Calculations on AlB3SbAs3 (Pm) with PET-OMat-S (machine-learned potential) yield a lowest zone-center optical phonon frequency (negative if imaginary) of 79.44 cm⁻¹. With r²SCAN, we obtain for Ru2Ti3Al (Amm2) a theoretical band gap of 0.0 eV. Calculations on gamma-TiAl (P4/mmm) (-1% uniaxial strain along [001]) with r²SCAN yield a V/N of 16 Å³ per atom. With PET-OMat-S (machine-learned potential), we obtain for TiCrMo (Imma) a V/N of 15 Å³ per atom. With PET-OMAD-S (machine-learned potential), we obtain for WAlS4 (P2_1/c) a G_Hill of 50.07 GPa, a Hill-averaged Young's modulus of 111.8 GPa, a maximum zone-centre vibrational frequency of the computational cell of 445.1 cm⁻¹, a polycrystalline Poisson's ratio ν (Hill average) of 0.117, a polycrystalline longitudinal sound velocity of 4.666 km/s and a S-wave velocity of the polycrystalline material of 3.074 km/s. Calculations on Li2MgSnSe3S (P1) with B3LYP yield a theoretical band gap of 3.1 eV. Calculations on Ga6P5Sb (P3m1) with HSE yield a theoretical band gap of 0.3 eV. With MACE-MPA-0 (machine-learned potential), we obtain for Co2NiSn4 (R-3m) a single-crystal elastic constant C44 of 57.37 GPa, a polycrystalline Poisson's ratio ν (Hill average) of 0.325, a polycrystalline longitudinal sound velocity of 4.277 km/s, a S-wave velocity of the polycrystalline material of 2.179 km/s and a Debye temperature from elastic constants of 274.9 K. Calculations on Mn2Fe3 (Fmmm) (at 6 GPa) with PBEsol+DMFT yield a largest paramagnetic-state d-shell local moment at long times of 1.574 μ_B and a largest instantaneous d-electron local moment of 2.244 μ_B. Calculations on Al6N2PAs3 (P3m1) (on the lattice of Ga6N2PAs3) with r²SCAN yield a theoretical band gap of 0.0 eV. Calculations on Pb2FeNbO6 (Fm-3m) with HSE (remark: not the ground state; doubtful: two programs disagree under PBEsol) yield a total magnetic moment per atom of 0.5 μB/atom. With MACE-MPA-0 (machine-learned potential), we obtain for Zn5S3SeTe (R3m) a G_Hill of 24.66 GPa, a Hill-averaged Young's modulus of 64.63 GPa, a single-crystal elastic constant C11 of 94.14 GPa, a single-crystal elastic constant C12 of 38.26 GPa, a single-crystal elastic constant C13 of 33.51 GPa and a single-crystal elastic constant C33 of 113.0 GPa. With rVV10, we obtain for SrGaSn3 (I4mm) (remark: doubtful: it includes the strain energy of another functional's geometry) an E_f of -0.2 eV/atom. With r2SCAN+SOC, we obtain for TiNbB4 (Pmma) (2 + 2 superlattice) an average DOS within approximately ±0.4 eV of the Fermi level of 0.257 states/eV per atom. With SevenNet-l3i5 (machine-learned potential), we obtain for Ru5GeSi4 (P4/mmm) a single-crystal elastic constant C44 of 41.74 GPa, a polycrystalline Poisson's ratio ν (Hill average) of 0.407, a polycrystalline longitudinal sound velocity of 6.104 km/s, a S-wave velocity of the polycrystalline material of 2.414 km/s and a Debye temperature from elastic constants of 346.4 K. Calculations on Y3PdAg2 (P4/mmm) (at 0.5 GPa) with PET-MAD-S 1.6 (machine-learned potential) yield a V/N of 23 Å³ per atom.